Calculated properties

Compound  Symmetry  Theory  Result
rhombohedral Mg4V3O7  R-3, rhombohedral  r2SCANh  net moment 0.00 μB/atom
Mg3IrO6  P21/c  r2SCAN  theoretical least direct gap 0.39 eV
tetragonal CuAl2O4  I-4, tetragonal  r2SCAN+U  shear modulus 42 GPa; Young's modulus 112 GPa
monoclinic CsSrFe3O6  P21, monoclinic  r2SCAN+U  theoretical band gap 3.40 eV